First-principles data

Formula, Space group, System, Method, Remark, Result
MgScNi, P-62m, "(10-10) surface plane, film 12.1 angstroms in thickness", optPBE-vdW, -, density of states N(E) averaged over approximately E_F ± 0.2 eV 0.894 states/eV per atom
Au4Cu3, I4/mmm, "(100) surface plane, film 5.8 angstroms in thickness", WC, doubtful, density of states N(E) averaged over approximately E_F ± 0.2 eV 0.242 states/eV per atom
CrIr, P-6m2, "(11-20) surface plane, film 6.6 angstroms in thickness", r2SCAN+rVV10, "doubtful: the cells may be in different spin or electronic states, so their differences needn't come from the stated change", density of states N(E) averaged over approximately E_F ± 0.2 eV 0.993 states/eV per atom
La8CuSn2, P-1, "(010) surface plane, film 19.3 angstroms in thickness", DFT (PBEsol), -, density of states N(E) averaged over approximately E_F ± 0.2 eV 1.091 states/eV per atom
CoNiCuAl3, P4mm, "(110) surface, 4.1 Å film", r2SCAN meta-GGA, -, density of states N(E) averaged over approximately E_F ± 0.2 eV 0.462 states/eV per atom; degree of spin polarisation around E_F -11.50 %; max. atomic spin moment m_s 1.274 Bohr magnetons
Ti2MoAl, P4/mmm, -, HSEsol+SOC, -, density of states N(E) averaged over approximately E_F ± 0.2 eV 0.446 states/eV per atom; Fermi-surface average of v_F 4.722 10⁵ m/s
NbMo6, R-3, "(10-10) surface, 3.4 Å film", HSE12s, -, density of states N(E) averaged over approximately E_F ± 0.2 eV 0.964 states/eV per atom
Z-phase TaCrN, P4/nmm, "(100) surface, 6.0 Å film", DFT (PBEsol), -, density of states N(E) averaged over approximately E_F ± 0.2 eV 0.786 states/eV per atom
Sc4RhPt2Zn, R-3m, "(10-10) surface plane, film 4.0 angstroms in thickness", r2SCAN meta-GGA, -, density of states N(E) averaged over approximately E_F ± 0.2 eV 0.625 states/eV per atom
TiAgIn, P63/mmc, "(11-20) surface plane, film 7.0 angstroms in thickness", HSE06 hybrid DFT, -, density of states N(E) averaged over approximately E_F ± 0.2 eV 0.698 states/eV per atom
Ca3Cu4Ga4, I-43m, "(100) surface plane, film 11.2 angstroms in thickness", vdW-DF3-opt1, -, density of states N(E) averaged over approximately E_F ± 0.2 eV 0.673 states/eV per atom
W2GeSi3, P21/m, "(010) surface plane, film 9.1 angstroms in thickness", HSE03+SOC, doubtful, density of states N(E) averaged over approximately E_F ± 0.2 eV 0.410 states/eV per atom
MoNi2Si3, R3m, "(11-20) surface plane, film 7.5 angstroms in thickness", r2SCAN meta-GGA, -, density of states N(E) averaged over approximately E_F ± 0.2 eV 0.625 states/eV per atom
Ba2Sc2Sb2P, I4/mmm, "(100) surface plane, film 12.3 angstroms in thickness", HSEsol, -, density of states N(E) averaged over approximately E_F ± 0.2 eV 0.407 states/eV per atom
HfNiGa, P-62m, "(10-10) surface plane, film 17.6 angstroms in thickness", HSE06 hybrid DFT, -, density of states N(E) averaged over approximately E_F ± 0.2 eV 0.318 states/eV per atom
VMoFe2, P4/mmm, "(110) surface plane, film 3.9 angstroms in thickness", SCAN+rVV10, doubtful, density of states N(E) averaged over approximately E_F ± 0.2 eV 1.009 states/eV per atom; degree of spin polarisation around E_F -41.93 %; max. atomic spin moment m_s 2.190 Bohr magnetons
CoPtNi3Al3, P4mm, -, DFT (PBEsol), -, density of states N(E) averaged over approximately E_F ± 0.2 eV 0.595 states/eV per atom; G_VRH 72.60 GPa; polycrystalline Young's modulus (Hill) 194.1 GPa; elastic modulus C11 246.5 GPa; elastic modulus C12 162.1 GPa; elastic modulus C13 186.1 GPa
Au6Sn3Bi, Cmc21, "(010) surface, 10.8 Å film", HISS, doubtful, density of states N(E) averaged over approximately E_F ± 0.2 eV 0.251 states/eV per atom
Y4ZnAl, -, "(101) slab, thickness ≈ 10 Å, Lu substituted for the outermost Y", DFT (PBEsol), -, density of states N(E) averaged over approximately E_F ± 0.2 eV 1.101 states/eV per atom
VCo5, Cmmm, "(010) surface plane, film 10.5 angstroms in thickness", r2SCAN meta-GGA, doubtful, density of states N(E) averaged over approximately E_F ± 0.2 eV 0.920 states/eV per atom; degree of spin polarisation around E_F -31.62 %; max. atomic spin moment m_s 1.712 Bohr magnetons
HfZrNbS6, P312, "nanosheet, 1 ML", r2SCAN+D3(BJ), -, density of states N(E) averaged over approximately E_F ± 0.2 eV 0.509 states/eV per atom
La4CoBi2, I4/mmm, "(100) surface plane, film 7.4 angstroms in thickness", HISS, -, density of states N(E) averaged over approximately E_F ± 0.2 eV 0.677 states/eV per atom
TlFeSe2, C2/m, "(100) surface plane, film 15.4 angstroms in thickness", HSE06 hybrid DFT, not the ground state; doubtful, density of states N(E) averaged over approximately E_F ± 0.2 eV 0.310 states/eV per atom
Sr7Ca3, P-1, -, HSE12s, -, density of states N(E) averaged over approximately E_F ± 0.2 eV 1.067 states/eV per atom
MgIn2, P-62m, "(10-10) surface, 19.4 Å film", DFT (PBEsol), -, density of states N(E) averaged over approximately E_F ± 0.2 eV 0.511 states/eV per atom
YFeGe, I4/mmm, -, r2SCAN meta-GGA, -, density of states N(E) averaged over approximately E_F ± 0.2 eV 0.739 states/eV per atom; degree of spin polarisation around E_F -37.92 %; max. atomic spin moment m_s 2.073 Bohr magnetons
W2IrRh, I4/mmm, -, DFT (PBEsol), -, density of states N(E) averaged over approximately E_F ± 0.2 eV 0.444 states/eV per atom; Fermi-surface average of v_F 7.386 10⁵ m/s; G_VRH 191.0 GPa; polycrystalline Young's modulus (Hill) 483.4 GPa; elastic modulus C11 494.8 GPa; elastic modulus C12 308.3 GPa
PtGaAl4, I41/amd, "(110) surface plane, film 10.5 angstroms in thickness", DFT-LDA, -, density of states N(E) averaged over approximately E_F ± 0.2 eV 0.338 states/eV per atom
NpPd2Ge2, I4/mmm, "(100) surface plane, film 4.1 angstroms in thickness", mBEEF, -, density of states N(E) averaged over approximately E_F ± 0.2 eV 1.419 states/eV per atom; degree of spin polarisation around E_F 54.99 %; max. atomic spin moment m_s 4.042 Bohr magnetons
Rh2In2Sn, -, "(10-10) slab, about 8 Å thick, orientation given in the ordered crystal's axes, with aluminum in place of the outermost indium", HSE06 hybrid DFT, doubtful, density of states N(E) averaged over approximately E_F ± 0.2 eV 0.359 states/eV per atom
CoPt3Ni2, C2/m, "(100) surface plane, film 12.9 angstroms in thickness", r2SCAN+rVV10, -, density of states N(E) averaged over approximately E_F ± 0.2 eV 0.870 states/eV per atom; degree of spin polarisation around E_F -55.95 %; max. atomic spin moment m_s 2.181 Bohr magnetons
FePtNi, -, "(100) slab, about 8 Å thick, orientation given in the ordered crystal's axes, with manganese in place of the outermost iron", HSE06 hybrid DFT, -, density of states N(E) averaged over approximately E_F ± 0.2 eV 0.248 states/eV per atom; degree of spin polarisation around E_F -4.82 %; max. atomic spin moment m_s 4.252 Bohr magnetons